Relaxed structures from a DFT study of these cases:
- C on O's site with added H near the interface of amorphous SiO2 on amorphous InGaZnO4 (model 2)
- C on O's site near the interface of amorphous SiO2 on amorphous InGaZnO4 (model 2)

They can include metastable forms and reference structures, such as a clean host or a free molecule. Learned potentials proposed many of the starting structures, and made any amorphous part.

A periodic cell (CGa20HIn20O149Si35Zn20, charge +2, net moment 1 μB), relaxed in r2SCAN:
246
Lattice="11 0 0 0 11 0 0 0 26.7144" pbc="T T T"
O 1.221 6.933 0.004
Zn 8.736 1.117 0.114
O 6.766 1.367 0.093
O 3.358 8.949 0.16
In 10.81 9.104 0.223
Zn 10.499 3.28 0.37
O 7.129 3.904 0.529
O 6.707 6.89 0.757
O 6.631 9.518 0.925
Zn 5.621 0.235 1.094
Ga 2.393 10.376 1.115
O 9.552 10.669 1.053
Zn 0.266 5.846 1.33
Zn 2.701 7.564 1.429
Zn 2.22 2.538 1.508
O 9.276 2.375 1.646
O 0.767 3.95 1.702
O 3.99 6.138 1.684
O 9.601 8.078 1.686
O 1.221 9.073 1.844
O 9.208 5.49 1.861
O 4.019 10.779 1.919
O 1.469 0.823 1.98
In 8.236 9.567 2.321
Zn 10.449 0.892 2.355
In 5.793 6.492 2.569
In 8.169 3.772 2.669
O 1.389 6.536 2.824
H 7.18 1.535 2.957
C 6.138 1.213 3.139
O 3.02 3.204 3.098
Ga 9.203 6.936 3.08
In 3.003 5.265 3.307
O 7.445 7.696 3.413
O 6.549 4.745 3.478
O 3.199 8.544 3.549
O 6.2 10.879 3.588
Ga 1.133 8.275 3.692
Ga 4.362 10.026 3.66
Zn 4.598 2.276 3.823
In 0.42 3.654 3.766
O 8.79 10.853 3.81
Zn 1.827 0.617 3.941
O 0.206 1.661 4.121
O 9.481 4.054 4.329
O 4.544 6.244 4.427
O 10.37 7.325 4.419
O 3.621 0.508 4.503
O 0.797 9.96 4.637
Zn 10.264 0.215 5.086
O 1.611 4.736 5.166
Ga 5.832 4.954 5.234
Zn 6.821 8.239 5.204
Ga 7.515 0.138 5.274
Ga 3.669 7.736 5.324
O 5.03 9.095 5.285
O 4.524 3.624 5.379
O 1.751 7.757 5.564
O 8.838 1.283 5.978
O 8.02 9.465 6.081
O 6.13 0.992 6.19
Ga 2.86 3.727 6.184
In 0.224 6.396 6.17
O 6.53 6.574 6.217
In 9.221 3.335 6.311
O 7.149 4.106 6.328
In 4.167 0.365 6.522
O 2.55 1.92 6.481
Ga 1.106 9.496 6.465
O 0.051 0.092 7.012
O 9.586 5.36 7.025
O 3.899 6.942 7.016
O 2.747 9.909 7.201
Ga 7.772 5.699 7.298
Zn 6.455 2.519 7.36
O 10.825 8.402 7.428
Ga 1.038 1.566 7.487
O 0.023 3.098 7.451
Ga 8.968 8.869 7.56
Zn 5.587 7.506 7.712
Zn 9.134 0.76 7.878
O 2.943 4.282 7.922
O 8.267 2.485 8.216
O 1.059 6.163 8.235
O 8.165 7.389 8.281
Ga 2.982 6.124 8.371
O 4.437 0.67 8.599
Zn 0.177 4.495 8.819
O 8.588 10.156 8.818
Zn 3.425 2.613 8.852
O 5.512 3.064 8.96
O 5.508 8.849 8.966
O 7.257 5.218 9.052
In 3.587 9.759 9.14
O 1.78 1.489 9.158
Ga 0.653 7.887 9.233
O 2.595 7.798 9.551
O 4.354 5.947 9.701
Ga 8.726 6.233 9.801
Ga 5.684 4.649 9.905
O 9.997 1.494 10.045
Ga 8.654 2.825 9.957
O 0.579 9.635 10.036
O 9.555 4.474 10.219
O 10.292 7.192 10.228
Zn 9.875 10.504 10.268
In 5.311 1.381 10.422
In 6.979 8.952 10.407
Ga 0.711 1.982 10.53
O 3.819 2.798 10.812
O 1.053 3.826 10.784
Ga 3.763 7.116 11.13
O 3.538 10.618 11.052
O 7.407 2.187 11.164
O 7.883 7.133 11.179
O 6.109 10.684 11.314
O 8.682 9.738 11.62
Ga 2.739 3.934 11.655
O 5.941 4.774 11.726
O 5.369 7.941 11.838
In 1.632 10.134 11.752
Zn 10.605 4.692 11.966
O 0.889 1.108 12.11
O 3.047 5.697 12.184
In 9.667 7.946 12.293
O 2.776 8.282 12.29
In 7.567 0.411 12.56
Zn 6.916 3.428 12.703
O 10.844 6.334 12.837
In 6.709 6.422 12.787
In 4.413 9.68 12.787
Zn 1.515 7.089 13.184
O 0.342 9.083 13.277
O 2.548 3.442 13.408
O 6.147 1.9 13.518
O 8.087 4.767 13.538
O 10.341 3.496 13.608
O 9.04 0.764 13.841
O 8.184 7.573 13.843
O 2.471 10.507 13.8
In 0.921 2.111 13.91
O 5.692 10.52 14.159
In 3.469 5.073 14.262
O 5.269 6.244 14.381
Si 1.16 9.868 14.483
Si 9.172 4.122 14.588
Si 5.611 1.024 14.787
O 0.191 0.081 14.998
Si 9.546 0.003 15.146
O 2.191 6.514 15.067
O 4.134 1.495 15.253
O 8.966 9.519 15.298
O 8.304 3.029 15.412
Si 8.177 8.123 15.368
O 4.036 8.254 15.615
O 1.632 2.485 15.735
Si 5.301 7.241 15.701
O 1.445 8.918 15.743
O 9.84 5.04 15.761
O 6.606 8.15 15.788
O 6.605 1.171 16.064
O 3.884 3.962 16.133
Si 2.532 7.774 16.058
Si 3.152 2.398 16.154
O 9.202 0.798 16.496
Si 8.002 1.874 16.497
O 8.887 7.274 16.521
O 5.087 6.206 16.927
Si 9.377 5.854 17.093
Si 4.636 4.734 17.415
O 2.543 7.519 17.634
O 3.144 1.933 17.684
O 5.893 3.873 17.862
O 8.182 5.1 17.883
O 7.999 2.45 17.996
O 10.528 6.154 18.184
O 0.724 0.742 18.421
Si 7.384 3.843 18.505
O 3.584 4.833 18.608
Si 1.988 1.743 18.796
O 1.351 3.158 19.248
Si 2.551 7.91 19.208
O 9.842 9.735 19.288
O 2.958 9.445 19.481
Si 10.825 0.022 19.58
Si 10.83 6.532 19.737
O 1.101 7.52 19.782
O 2.859 1.07 19.989
O 3.616 7.019 20.016
O 7.36 3.841 20.113
Si 3.751 5.425 20.118
O 9.868 1.104 20.346
O 0.096 5.129 20.523
O 9.669 7.397 20.485
Si 1.222 3.965 20.644
Si 9.262 8.959 20.637
Si 2.527 10.593 20.551
O 5.216 5.181 20.667
O 0.927 10.504 20.666
O 2.624 4.7 21.01
O 7.671 8.995 21.016
Si 6.465 4.436 21.323
Si 9.323 0.572 21.785
O 0.94 2.847 21.781
O 7.703 0.497 21.908
O 9.778 9.968 21.866
O 3.174 10.463 22
O 7.317 5.535 22.119
O 5.872 3.254 22.256
Si 7.204 9.967 22.258
O 5.618 9.79 22.388
O 9.944 1.526 22.928
Si 4.373 10.564 23.05
Si 0.386 2.233 23.151
O 4.886 1.059 23.393
O 9.532 4.955 23.354
Si 8.194 5.89 23.414
O 8.818 7.394 23.412
Si 5.274 2.605 23.586
O 7.817 9.717 23.762
O 1.295 1.146 23.968
O 3.877 3.294 24.13
O 0.392 3.442 24.227
O 0.849 5.994 24.296
Si 10.697 4.867 24.435
Si 8.823 8.644 24.439
O 3.83 9.881 24.413
O 6.375 2.853 24.764
O 7.371 5.622 24.753
O 3.098 7.304 24.85
O 10.248 9.127 24.976
Si 1.979 6.29 25.417
Si 3.902 8.611 25.398
O 5.483 8.264 25.521
Si 1.086 1.125 25.581
Si 3.353 3.425 25.642
O 8.095 8.152 25.849
O 2.655 4.857 25.88
O 10.117 4.887 25.994
O 10.619 1.646 26.065
O 2.253 2.262 26.171
O 1.413 10.691 26.236
Si 6.231 2.869 26.378
In 8.171 5.643 26.598
Si 6.66 8.261 26.594
O 4.611 3.1 26.665

A periodic cell (CGa20HIn20O149Si35Zn20, charge +3), relaxed in r2SCAN:
246
Lattice="11 0 0 0 11 0 0 0 26.7144" pbc="T T T"
O 6.876 1.22 0.147
In 10.973 9.05 0.081
Zn 8.895 1.016 0.2
O 3.563 9.019 0.153
Zn 10.652 3.353 0.41
O 7.243 3.728 0.434
O 6.681 6.724 0.677
Zn 5.783 10.833 0.82
O 6.864 9.291 0.985
Ga 2.589 10.428 1.081
O 9.731 10.536 1.147
Zn 2.683 7.585 1.28
O 9.888 7.789 1.377
Zn 2.347 2.67 1.504
Zn 10.99 6.172 1.507
O 9.511 2.324 1.643
O 3.937 6.235 1.71
O 0.899 4.087 1.8
O 1.405 9.142 1.788
O 4.289 10.774 1.938
O 1.762 0.884 2.003
O 9.063 5.273 1.963
Zn 10.773 0.865 2.121
H 5.498 2.076 2.162
In 8.618 9.125 2.34
In 5.748 6.559 2.542
In 7.992 3.411 2.567
C 6.371 1.921 2.841
O 3.43 3.365 2.883
O 1.279 6.667 2.925
In 2.864 5.327 3.272
O 7.428 7.614 3.369
O 6.272 0.928 3.575
O 6.832 5.059 3.642
Ga 1.312 8.406 3.618
Ga 4.388 10.053 3.642
In 0.193 3.671 3.711
Ga 8.643 6.018 3.674
O 3.205 8.632 3.663
O 8.507 10.53 3.877
Zn 1.792 0.614 4.009
O 0.167 1.638 4.012
Zn 4.241 2.338 4.223
O 9.28 4.081 4.333
O 4.472 6.269 4.431
O 3.634 0.523 4.501
O 0.704 9.963 4.557
O 9.788 6.966 4.697
Zn 10.108 0.202 4.894
O 1.565 4.669 5.042
Zn 6.997 8.266 5.142
O 5.204 9.207 5.102
Ga 5.795 5.077 5.28
Ga 3.674 7.782 5.345
Ga 7.437 0.146 5.356
O 4.498 3.725 5.525
O 1.657 7.786 5.541
O 8.798 1.306 5.894
O 6.035 1.058 6.186
Ga 2.746 3.811 6.221
In 0.092 6.461 6.216
O 6.532 6.652 6.235
O 7.884 9.519 6.269
O 2.512 1.959 6.38
In 9.135 3.354 6.365
O 7.08 4.16 6.377
Ga 1.03 9.514 6.438
In 4.115 0.387 6.594
O 0.021 0.13 6.899
O 3.909 7.074 7.037
O 2.715 9.903 7.144
O 9.534 5.32 7.213
Ga 1.002 1.593 7.425
Zn 6.385 2.572 7.402
O 0.015 3.135 7.362
Ga 7.718 5.724 7.368
O 10.763 8.443 7.438
Zn 5.644 7.601 7.729
Ga 8.913 8.887 7.657
Zn 9.151 0.754 7.837
O 2.898 4.355 7.935
O 8.226 2.456 8.2
O 1.023 6.207 8.199
Ga 2.955 6.209 8.375
O 8.081 7.413 8.353
O 4.377 0.674 8.632
Zn 0.066 4.548 8.771
Zn 3.383 2.692 8.895
O 8.592 10.218 8.863
O 5.441 3.079 8.994
O 5.469 8.894 9.017
O 1.751 1.548 9.09
O 7.206 5.213 9.104
Ga 0.611 7.92 9.247
In 3.529 9.763 9.161
O 2.548 7.824 9.536
O 4.316 5.98 9.711
Ga 8.689 6.224 9.849
Ga 5.631 4.665 9.949
O 9.995 1.518 10.006
Ga 8.618 2.811 9.956
O 0.561 9.672 10.032
O 9.519 4.465 10.222
O 10.248 7.214 10.221
Zn 9.848 10.541 10.324
In 5.234 1.37 10.478
Ga 0.705 2.01 10.507
In 6.926 8.942 10.485
O 3.755 2.8 10.842
O 1.03 3.849 10.774
O 3.51 10.645 11.065
O 7.369 2.183 11.159
Ga 3.758 7.119 11.167
O 7.856 7.124 11.224
O 6.07 10.689 11.359
O 8.651 9.738 11.649
Ga 2.69 3.959 11.683
O 5.883 4.778 11.763
In 1.602 10.15 11.768
O 5.353 7.946 11.88
Zn 10.583 4.684 11.97
O 0.873 1.13 12.088
O 3.028 5.713 12.21
In 9.64 7.95 12.329
O 2.754 8.3 12.274
In 7.532 0.414 12.599
Zn 6.896 3.426 12.706
O 10.831 6.339 12.813
In 6.694 6.408 12.836
In 4.38 9.694 12.824
Zn 1.501 7.089 13.187
O 0.332 9.083 13.289
O 2.515 3.456 13.427
O 6.119 1.906 13.526
O 8.08 4.763 13.516
O 10.329 3.499 13.601
O 9.046 0.783 13.826
O 2.454 10.513 13.806
In 0.901 2.11 13.916
O 8.171 7.563 13.875
O 5.678 10.53 14.183
In 3.453 5.069 14.294
O 5.257 6.234 14.416
Si 1.147 9.869 14.499
Si 9.162 4.129 14.58
Si 5.593 1.038 14.809
O 0.178 0.085 14.995
Si 9.532 0.018 15.139
O 2.172 6.527 15.053
O 4.115 1.508 15.264
O 8.928 9.544 15.277
O 8.293 3.04 15.401
Si 8.169 8.134 15.393
O 4.026 8.254 15.622
O 1.61 2.474 15.745
O 9.828 5.066 15.735
Si 5.288 7.238 15.734
O 6.602 8.136 15.826
O 1.439 8.926 15.76
O 6.598 1.191 16.074
Si 2.52 7.771 16.061
Si 3.127 2.398 16.174
O 3.847 3.969 16.161
O 9.195 0.812 16.488
Si 7.999 1.891 16.497
O 8.928 7.315 16.534
O 5.053 6.21 16.958
Si 9.387 5.872 17.081
Si 4.628 4.728 17.437
O 2.527 7.47 17.625
O 3.135 1.924 17.699
O 5.905 3.867 17.823
O 8.169 5.134 17.846
O 8.023 2.477 17.99
O 10.546 6.122 18.174
O 0.712 0.754 18.428
Si 7.391 3.87 18.476
O 3.62 4.795 18.666
Si 1.986 1.735 18.817
Si 2.551 7.881 19.195
O 1.369 3.154 19.279
O 9.828 9.737 19.269
O 2.946 9.427 19.427
Si 10.814 0.016 19.576
Si 10.836 6.51 19.728
O 1.109 7.493 19.784
O 2.851 1.04 20.003
O 3.629 7.015 20.012
O 7.364 3.885 20.079
Si 3.767 5.424 20.163
O 9.873 1.088 20.375
O 0.092 5.116 20.53
O 9.667 7.38 20.451
Si 2.513 10.549 20.521
Si 9.266 8.94 20.611
O 0.916 10.465 20.644
Si 1.229 3.968 20.667
O 5.219 5.201 20.76
O 2.623 4.713 21.047
O 7.676 8.975 20.983
Si 6.505 4.442 21.324
Si 9.343 0.534 21.811
O 0.945 2.854 21.81
O 7.723 0.463 21.948
O 9.781 9.925 21.863
O 3.15 10.355 21.969
O 7.395 5.501 22.131
O 5.963 3.217 22.233
Si 7.214 9.923 22.239
O 5.626 9.753 22.33
O 9.986 1.469 22.964
Si 4.374 10.517 22.975
Si 0.415 2.204 23.168
O 4.837 1.032 23.269
O 9.636 4.92 23.362
Si 8.284 5.838 23.419
O 8.912 7.341 23.39
Si 5.335 2.531 23.52
O 7.794 9.622 23.747
O 1.357 1.125 23.969
O 3.992 3.292 24.109
O 0.432 3.384 24.285
O 0.973 5.929 24.31
Si 8.874 8.604 24.393
O 3.893 9.861 24.378
Si 10.785 4.839 24.458
O 6.461 2.611 24.706
O 7.473 5.536 24.762
O 3.211 7.285 24.9
O 10.268 9.211 24.892
Si 2.088 6.248 25.437
Si 4.026 8.608 25.367
O 5.612 8.301 25.491
Si 1.199 1.131 25.582
Si 3.477 3.399 25.62
O 8.204 8.033 25.808
O 2.803 4.836 25.907
O 10.213 4.896 26.021
O 10.764 1.62 26.176
O 2.355 2.267 26.164
O 1.555 10.693 26.233
Si 6.33 2.697 26.307
O 4.733 2.997 26.619
In 8.247 5.534 26.632
Si 6.783 8.114 26.558
O 1.307 6.926 26.707

A periodic cell (CGa20HIn20O149Si35Zn20, charge +3), relaxed in r2SCAN:
246
Lattice="11 0 0 0 11 0 0 0 26.7144" pbc="T T T"
O 3.389 8.949 0.148
Zn 8.66 1.126 0.151
In 10.753 9.108 0.211
O 6.661 1.333 0.252
Zn 10.49 3.27 0.32
O 7.09 3.865 0.561
O 6.702 6.796 0.73
Zn 5.48 10.949 0.769
O 6.617 9.404 0.909
Ga 2.347 10.372 1.059
O 9.509 10.695 1.105
Zn 0.255 5.822 1.302
Zn 2.663 7.551 1.387
Zn 2.233 2.578 1.47
O 9.247 2.393 1.615
O 0.736 3.932 1.67
O 3.97 6.149 1.701
O 9.572 8.114 1.696
O 9.211 5.503 1.842
O 1.192 9.08 1.806
O 3.969 10.845 1.837
O 1.488 0.851 1.935
Zn 10.52 0.972 2.224
In 8.205 9.579 2.348
In 5.793 6.481 2.558
In 8.201 3.805 2.688
O 1.359 6.544 2.802
O 2.906 3.261 3.133
Ga 9.201 6.944 3.065
O 6.089 0.124 3.213
H 7.112 1.781 3.309
C 6.067 1.366 3.38
In 2.992 5.34 3.36
O 7.436 7.687 3.409
O 6.55 4.748 3.492
O 3.139 8.573 3.528
Ga 4.269 10.059 3.562
Ga 1.094 8.274 3.676
In 0.465 3.65 3.757
Zn 1.774 0.595 3.905
Zn 4.448 2.375 3.913
O 0.153 1.645 4.045
O 8.576 10.763 3.967
O 9.519 4.037 4.337
O 4.566 6.315 4.429
O 10.361 7.343 4.41
O 3.576 0.525 4.465
O 0.753 9.963 4.611
Zn 10.235 0.211 5.029
O 5.08 9.189 5.114
O 1.596 4.783 5.183
Ga 5.851 5.001 5.249
Zn 6.83 8.229 5.202
Ga 3.686 7.816 5.316
O 4.488 3.724 5.394
Ga 7.591 0.092 5.548
O 1.753 7.784 5.549
O 6.12 1.071 6.056
O 8.922 1.264 6.072
Ga 2.836 3.804 6.228
In 0.221 6.429 6.181
O 6.538 6.582 6.249
O 7.943 9.402 6.246
In 9.252 3.347 6.333
O 7.165 4.111 6.319
In 4.158 0.401 6.492
O 2.584 1.976 6.456
Ga 1.117 9.512 6.454
O 0.123 0.11 6.99
O 9.596 5.373 7.007
O 3.918 7.028 7.006
O 2.795 9.903 7.15
Ga 7.795 5.699 7.318
Zn 6.482 2.546 7.371
O 10.841 8.42 7.434
Ga 1.087 1.589 7.473
O 0.065 3.118 7.458
Ga 8.995 8.856 7.665
Zn 5.614 7.452 7.805
Zn 9.303 0.803 7.996
O 2.949 4.338 7.961
O 8.281 2.497 8.223
O 1.071 6.193 8.234
O 8.181 7.366 8.333
Ga 2.999 6.195 8.368
O 4.499 0.67 8.552
Zn 3.459 2.653 8.865
O 5.508 3.081 8.946
Zn 0.254 4.503 8.855
O 8.641 10.184 8.867
O 5.553 8.868 8.982
O 1.835 1.507 9.14
O 7.299 5.181 9.066
In 3.63 9.769 9.117
Ga 0.672 7.909 9.249
O 2.619 7.819 9.542
O 4.439 6.019 9.653
Ga 8.757 6.221 9.835
Ga 5.708 4.66 9.91
O 10.031 1.499 9.995
Ga 8.666 2.846 9.967
O 0.604 9.662 10.032
O 9.595 4.476 10.233
O 10.309 7.219 10.241
In 5.332 1.376 10.418
Zn 9.892 10.499 10.354
Ga 0.749 1.978 10.512
In 6.991 8.938 10.461
O 3.85 2.8 10.819
O 1.086 3.824 10.766
O 3.565 10.632 11.027
Ga 3.811 7.124 11.136
O 7.423 2.187 11.162
O 7.907 7.114 11.208
O 6.124 10.691 11.324
Ga 2.765 3.937 11.659
O 5.951 4.778 11.726
O 8.687 9.726 11.669
In 1.665 10.137 11.747
O 5.407 7.951 11.856
Zn 10.637 4.679 11.987
O 0.894 1.107 12.094
O 3.093 5.699 12.164
In 9.687 7.932 12.33
O 2.813 8.29 12.277
In 7.558 0.405 12.604
Zn 6.926 3.426 12.702
O 10.888 6.328 12.833
In 6.731 6.408 12.817
In 4.434 9.694 12.79
Zn 1.55 7.103 13.188
O 0.377 9.077 13.272
O 2.543 3.456 13.403
O 6.151 1.912 13.528
O 8.101 4.757 13.534
O 10.353 3.493 13.611
O 9.065 0.769 13.839
O 2.494 10.513 13.789
In 0.928 2.104 13.909
O 8.21 7.551 13.868
O 5.726 10.531 14.154
In 3.477 5.07 14.275
O 5.276 6.243 14.389
Si 1.185 9.87 14.481
Si 9.183 4.118 14.594
Si 5.624 1.032 14.799
O 0.21 0.081 14.987
Si 9.565 0.002 15.146
O 2.209 6.523 15.066
O 4.141 1.483 15.258
O 8.982 9.517 15.288
O 8.32 3.023 15.415
Si 8.193 8.122 15.386
O 4.051 8.256 15.63
O 1.643 2.483 15.729
Si 5.312 7.238 15.714
O 1.468 8.926 15.745
O 9.842 5.05 15.757
O 6.618 8.147 15.792
O 6.621 1.172 16.071
O 3.896 3.949 16.135
Si 2.547 7.776 16.07
Si 3.158 2.388 16.16
O 9.219 0.792 16.497
Si 8.02 1.87 16.504
O 8.899 7.282 16.546
O 5.091 6.198 16.933
Si 9.388 5.854 17.1
Si 4.647 4.723 17.42
O 2.544 7.516 17.644
O 3.142 1.91 17.686
O 5.909 3.867 17.863
O 8.197 5.096 17.893
O 8.019 2.446 18.001
O 10.55 6.146 18.179
O 0.716 0.719 18.415
Si 7.398 3.837 18.51
O 3.587 4.808 18.606
Si 1.979 1.721 18.792
O 1.338 3.138 19.232
Si 2.559 7.887 19.225
O 9.83 9.713 19.278
O 2.959 9.421 19.512
Si 10.81 0.002 19.571
Si 10.832 6.514 19.738
O 1.114 7.486 19.804
O 2.842 1.051 19.994
O 3.632 6.99 20.017
O 7.364 3.824 20.117
Si 3.74 5.392 20.12
O 9.846 1.08 20.334
O 0.068 5.102 20.517
O 9.667 7.378 20.48
Si 1.199 3.945 20.625
Si 9.25 8.936 20.624
Si 2.505 10.577 20.562
O 5.185 5.106 20.697
O 0.906 10.485 20.665
O 2.595 4.684 21.002
O 7.655 8.963 20.995
Si 6.474 4.419 21.328
Si 9.296 0.548 21.77
O 0.915 2.824 21.762
O 7.676 0.467 21.9
O 9.749 9.944 21.863
O 3.133 10.461 22.026
O 7.311 5.565 22.078
Si 7.176 9.934 22.229
O 5.955 3.248 22.322
O 5.587 9.771 22.344
O 9.909 1.51 22.915
Si 4.364 10.554 23.032
Si 0.353 2.211 23.122
O 9.511 4.918 23.321
O 4.89 1.042 23.384
Si 8.188 5.876 23.379
O 8.847 7.366 23.407
Si 5.299 2.577 23.608
O 7.759 9.664 23.747
O 1.26 1.123 23.942
O 3.901 3.283 24.132
O 0.372 3.415 24.212
O 0.823 5.98 24.266
Si 10.679 4.845 24.396
Si 8.804 8.626 24.416
O 3.867 9.878 24.424
O 7.349 5.588 24.709
O 6.358 2.756 24.844
O 3.066 7.302 24.827
O 10.2 9.173 24.972
Si 1.95 6.279 25.386
Si 3.902 8.582 25.374
Si 1.051 1.11 25.549
O 5.474 8.193 25.503
Si 3.324 3.416 25.621
O 8.099 8.089 25.828
O 2.629 4.849 25.852
O 10.102 4.872 25.962
O 10.587 1.61 26.07
O 2.221 2.251 26.137
O 1.38 10.67 26.197
Si 6.163 2.827 26.447
In 8.15 5.557 26.551
Si 6.663 8.155 26.56
O 4.546 3.096 26.699
O 1.202 6.922 26.695

A periodic cell (CGa20HIn20O149Si35Zn20, charge +1), relaxed in r2SCAN:
246
Lattice="11 0 0 0 11 0 0 0 26.7144" pbc="T T T"
O 1.226 6.914 0.023
Zn 8.735 1.131 0.096
O 3.331 8.932 0.153
In 10.8 9.117 0.24
Zn 10.533 3.271 0.42
O 7.143 3.885 0.501
O 6.707 6.902 0.761
O 6.601 9.536 0.919
O 9.535 10.671 1.024
Ga 2.408 10.373 1.143
Zn 5.743 0.404 1.227
Zn 0.271 5.846 1.36
Zn 2.708 7.563 1.442
Zn 2.27 2.494 1.562
O 9.3 2.376 1.674
O 0.822 3.951 1.742
O 3.99 6.13 1.67
O 9.573 8.087 1.686
O 9.21 5.473 1.888
O 1.221 9.064 1.86
O 4.032 10.766 1.907
O 1.441 0.811 2.009
In 8.187 9.601 2.311
Zn 10.405 0.846 2.414
In 5.778 6.508 2.568
In 8.118 3.727 2.677
O 1.407 6.536 2.843
C 6.247 1.145 3.014
H 7.309 1.445 3.029
O 3.175 3.166 3.079
Ga 9.181 6.947 3.078
In 3.004 5.211 3.269
O 7.43 7.706 3.411
O 6.546 4.771 3.481
O 3.252 8.546 3.553
Ga 4.414 10.039 3.639
Ga 1.134 8.28 3.691
O 6.274 10.745 3.713
Zn 4.784 2.242 3.833
In 0.361 3.652 3.774
O 8.89 10.863 3.765
Zn 1.869 0.645 3.96
O 0.244 1.672 4.186
O 9.437 4.058 4.342
O 4.521 6.218 4.422
O 10.362 7.315 4.417
O 3.666 0.501 4.508
O 0.824 9.963 4.645
Zn 10.273 0.214 5.106
Ga 7.479 0.163 5.212
O 1.611 4.701 5.151
Ga 5.82 4.963 5.232
Zn 6.822 8.283 5.18
Ga 3.655 7.713 5.305
O 4.561 3.594 5.432
O 5.005 9.067 5.409
O 1.743 7.748 5.556
O 8.807 1.296 5.941
O 8.052 9.489 6.053
Ga 2.867 3.684 6.162
In 0.224 6.377 6.151
O 6.536 6.604 6.2
O 6.14 0.967 6.269
In 9.192 3.34 6.316
O 7.139 4.135 6.347
In 4.182 0.317 6.519
O 2.536 1.883 6.49
Ga 1.099 9.488 6.463
O 0.012 0.074 7.026
O 3.879 6.898 7.004
O 9.581 5.367 7.051
O 2.719 9.906 7.227
Zn 6.41 2.548 7.345
Ga 7.754 5.729 7.301
O 10.825 8.392 7.432
Ga 1.01 1.551 7.48
O 10.991 3.081 7.454
Ga 8.974 8.869 7.531
Zn 5.54 7.636 7.574
Zn 9.024 0.735 7.819
O 2.909 4.245 7.91
O 8.24 2.474 8.216
O 1.059 6.158 8.232
O 8.169 7.407 8.291
Ga 2.98 6.082 8.36
O 4.405 0.673 8.611
Zn 3.399 2.585 8.842
Zn 0.148 4.5 8.784
O 8.565 10.143 8.811
O 5.498 3.071 8.973
O 5.482 8.853 8.951
O 7.252 5.228 9.06
O 1.741 1.473 9.161
Ga 0.654 7.877 9.225
In 3.56 9.764 9.151
O 2.591 7.796 9.559
O 4.294 5.896 9.731
Ga 8.726 6.236 9.795
Ga 8.645 2.827 9.947
Ga 5.677 4.66 9.9
O 0.572 9.623 10.044
O 9.976 1.505 10.096
O 9.548 4.475 10.216
O 10.301 7.177 10.236
Zn 9.88 10.521 10.228
In 6.992 8.961 10.349
In 5.304 1.383 10.412
Ga 0.697 1.994 10.537
O 3.783 2.763 10.816
O 1.047 3.831 10.802
Ga 3.735 7.116 11.12
O 3.528 10.618 11.063
O 7.395 2.196 11.162
O 7.88 7.147 11.169
O 6.112 10.677 11.297
O 8.69 9.746 11.595
Ga 2.74 3.936 11.651
O 5.928 4.777 11.729
O 5.351 7.933 11.819
In 1.621 10.139 11.757
Zn 10.604 4.705 11.955
O 0.889 1.112 12.116
O 3.023 5.702 12.196
In 9.662 7.956 12.277
O 2.763 8.284 12.299
In 7.584 0.42 12.52
Zn 6.905 3.431 12.701
In 6.698 6.435 12.768
In 4.416 9.675 12.77
O 10.822 6.338 12.854
Zn 1.5 7.088 13.179
O 0.329 9.089 13.285
O 2.561 3.442 13.412
O 6.15 1.89 13.51
O 8.076 4.771 13.542
O 10.336 3.498 13.607
O 9.02 0.758 13.847
O 8.173 7.585 13.836
O 2.462 10.512 13.807
In 0.927 2.121 13.905
O 5.668 10.511 14.164
In 3.468 5.085 14.254
O 5.269 6.254 14.379
Si 1.152 9.874 14.485
Si 9.166 4.122 14.584
Si 5.607 1.018 14.776
O 0.181 0.085 15.004
Si 9.538 0.002 15.147
O 2.187 6.518 15.071
O 4.136 1.508 15.249
O 8.968 9.516 15.312
O 8.297 3.032 15.412
Si 8.173 8.123 15.363
O 4.033 8.259 15.62
O 1.629 2.488 15.737
Si 5.299 7.248 15.699
O 1.439 8.923 15.748
O 9.839 5.032 15.764
O 6.605 8.156 15.794
O 6.599 1.167 16.058
Si 3.151 2.409 16.148
O 3.878 3.974 16.131
Si 2.528 7.779 16.055
O 9.194 0.799 16.497
Si 7.992 1.873 16.491
O 8.881 7.266 16.514
O 5.091 6.213 16.927
Si 9.373 5.849 17.092
Si 4.632 4.744 17.413
O 2.539 7.524 17.632
O 3.148 1.948 17.681
O 5.884 3.876 17.861
O 8.176 5.098 17.881
O 7.985 2.448 17.992
O 10.52 6.148 18.189
O 0.734 0.753 18.424
Si 7.375 3.843 18.503
O 3.582 4.85 18.607
Si 1.998 1.754 18.798
Si 2.542 7.924 19.203
O 1.364 3.167 19.26
O 9.859 9.74 19.289
O 2.955 9.459 19.468
Si 10.836 0.031 19.585
Si 10.831 6.535 19.739
O 1.091 7.537 19.772
O 2.876 1.079 19.984
O 3.602 7.038 20.019
O 7.354 3.845 20.11
Si 3.76 5.445 20.115
O 9.877 1.112 20.346
O 0.118 5.138 20.53
O 9.668 7.4 20.483
O 5.242 5.239 20.635
Si 9.271 8.967 20.64
Si 2.542 10.604 20.551
Si 1.242 3.97 20.66
O 0.942 10.521 20.67
O 2.649 4.705 21.016
O 7.681 9.011 21.013
Si 6.446 4.435 21.315
Si 9.34 0.578 21.79
O 0.963 2.849 21.793
O 7.719 0.506 21.907
O 9.796 9.974 21.86
O 3.198 10.466 21.99
O 5.769 3.244 22.174
O 7.305 5.487 22.162
Si 7.219 9.977 22.267
O 5.635 9.797 22.397
O 9.968 1.529 22.928
Si 4.383 10.563 23.062
Si 0.409 2.234 23.169
O 4.89 1.06 23.4
O 9.534 4.954 23.382
Si 8.191 5.881 23.444
O 8.795 7.393 23.404
Si 5.229 2.625 23.549
O 7.849 9.729 23.757
O 1.31 1.146 23.988
O 3.82 3.276 24.104
O 0.408 3.448 24.231
O 0.847 5.992 24.314
Si 8.826 8.635 24.449
O 3.823 9.865 24.404
Si 10.701 4.863 24.465
O 6.356 2.974 24.666
O 7.385 5.64 24.793
O 3.096 7.293 24.847
O 10.265 9.084 24.977
Si 1.983 6.282 25.433
Si 3.897 8.602 25.404
O 5.476 8.253 25.519
Si 1.097 1.127 25.608
Si 3.356 3.412 25.641
O 8.083 8.171 25.85
O 2.664 4.848 25.882
O 10.127 4.87 26.022
O 10.633 1.664 26.069
O 2.265 2.256 26.197
Si 6.266 2.875 26.287
O 1.412 10.692 26.261
O 6.816 1.364 26.581
O 4.646 3.087 26.61
In 8.182 5.647 26.64
Si 6.649 8.281 26.602
